First-principles data

compound; symmetry; functional; net magnetic moment μ [Bohr magnetons per atom]
Ba2Sr3Ga2; C2/m; r²SCAN; 0.05